Simulation summary

SiCl4 (C2/c), at 3 GPa
functional: PET-MAD-S 1.6+D3(BJ) (machine-learned potential)
lowest optical phonon at the zone centre (negative if imaginary): 66.24 cm⁻¹